Simulation summary

With HISS, we obtain for beta-Nb2C in P-31m a D(E) averaged from about 0.4 eV below to about 0.4 eV above EF of 0.313 states/eV per atom.
Calculations on In2AlP2N in Cm with PBE0 yield a calculated direct gap Eg,dir of 1.556 eV.
Calculations on PbMg3SeTe3 in Pmm2 with DFT (r2SCAN) yield an electron effective mass of 0.48 mₑ.
With hybrid DFT (HSE06), we obtain for MgCd2Zn2Te5 in R3m a calculated direct gap Eg,dir of 1.886 eV.
With DFT (r2SCAN), we obtain for LaPt2Si in R-3m a basal-plane ρe-ph at 300 K of 13.28 micro-ohm cm, a c-axis electron-phonon resistivity at 300 K of 46.44 micro-ohm cm, a λe-ph of 0.406 and a 300 K electron mean free path of 8.117 nm.
With DFT-PBEsol, we obtain for ordered Ge0.125Si0.875 in P3m1 (-1.5% biaxial strain in the (10-10) plane, other dimensions held) a strain energy of 6.784 meV/atom and an average in-plane normal stress (+ tensile, − compressive) of -3.650 GPa.
With BEEF-vdW, we obtain for BaCd4La in F-43m a V/N of 29.5 Å3/atom.
Calculations on LaCoAl5 in P4/mmm with DFT (r2SCAN) yield a lowest zone-center optical phonon frequency (negative if imaginary) of 132.8 cm^-1.
Calculations on MgAgSe2O6 in C2/m (+2.4% uniaxial strain along [100], other dimensions held) with SevenNet-l3i5 (machine-learned potential) yield a strain energy of 1.116 meV/atom and a uniaxial stress (+ tensile, − compressive) of 0.930 GPa.
With vdW-DF3-opt1, we obtain for CuInSn in P4/nmm a D(E) averaged from about 0.2 eV below to about 0.2 eV above EF of 0.390 states/eV per atom.
Calculations on Mg3BeSTe3 in R3m with TM yield a hole conductivity effective mass (directional harmonic mean) of 0.576 mₑ.
Calculations on SnPbSi6 in P-42m with hybrid DFT (HSE06) yield a calculated direct gap Eg,dir of 0.336 eV and a hole conductivity effective mass (directional harmonic mean) of 0.149 mₑ.